First-principles data

Crystal & Space group & Functional & Result \\
\hline
ScNbZn$_{4}$ intermetallic & F$\bar{4}$3m & DFT (r2SCAN) & formation energy -0.3 eV per atom \\
SrP (strontium phosphide) & P$\bar{6}$2m & r2SCAN+rVV10 shifted to the HSE06 gap & theoretical onset above band gap 0.75 eV; onset of direct absorption at 10 per μm 2.34 eV; direct absorption at 589 nm 2.6 per μm; efficiency of an ideal solar cell 0.5 μm thick by direct absorption 12.6 % \\
Mg$_{2}$HfNbN$_{4}$ (magnesium hafnium niobium nitride) & P2/m & DFT (r2SCAN) & permittivity at 633 nm (ε1) 4.1; permittivity at 633 nm (ε2) 0.55 \\
La$_{6}$P$_{2}$TeSe$_{3}$ & C2/m & r2SCAN+rVV10 & mean Bader basin volume (La) 23.3 Å³; mean Bader basin volume (P) 32.8 Å³; mean Bader basin volume (Te) 39.4 Å³; mean Bader basin volume (Se) 33.9 Å³ \\